First-principles data

| formula | symmetry | case | theory | result | experiment |
|---|---|---|---|---|---|
| trigonal CdLiNaO₂ | P3m1 | +3% biaxial strain in the (11-20) plane | r²SCAN | frequency of the lowest Γ-point optical mode (negative values denote imaginary frequencies) 114.1 cm^-1; one-third of the trace of the high-frequency dielectric tensor 3.906; long-wavelength refractive index n∞ averaged over polarisation directions 1.976 | - |
| Co8SnGe | C2/m | - | r²SCAN | frequency of the lowest Γ-point optical mode (negative values denote imaginary frequencies) 72.70 cm^-1 | - |
| tetragonal CMgNiRh₂ | P4/mmm | - | MACE-MPA-0 (machine-learned potential) | frequency of the lowest Γ-point optical mode (negative values denote imaginary frequencies) 78.59 cm^-1 | - |
| LiNbO3-type LiO₃Ta | - | +1.6% biaxial strain in the (10-10) plane, other dimensions held | GGA-PBEsol | frequency of the lowest Γ-point optical mode (negative values denote imaginary frequencies) 134.8 cm^-1; one-third of the trace of the high-frequency dielectric tensor 5.040; long-wavelength refractive index n∞ averaged over polarisation directions 2.245 | unstrained LiO3Ta (R3c): electronic permittivity 4.73 (single crystal, at 500 nm, in the basal plane, square of index near 500 nm, not long-wavelength limit), refractive index 2.1834 (single crystal, at 600 nm) |
| cubic Mn₄RhTa | F-43m | - | PET-OMat-S (machine-learned potential) | frequency of the lowest Γ-point optical mode (negative values denote imaginary frequencies) 105.1 cm^-1 | - |
| monoclinic B₈P₅Sb₃ | Pm | - | PET-OMAD-S (machine-learned potential) | frequency of the lowest Γ-point optical mode (negative values denote imaginary frequencies) 85.84 cm^-1 | - |
| triclinic Ga₂N₅PSi₂Sr₂ | P1 | - | r²SCAN | frequency of the lowest Γ-point optical mode (negative values denote imaginary frequencies) 96.84 cm^-1; one-third of the trace of the high-frequency dielectric tensor 5.715; long-wavelength refractive index n∞ averaged over polarisation directions 2.391 | - |
| monoclinic Cd₆S₃SeTe₂ | C2 | +1.2% shear strain between [100] and [010] | HSE | frequency of the lowest Γ-point optical mode (negative values denote imaginary frequencies) 39.80 cm^-1 | - |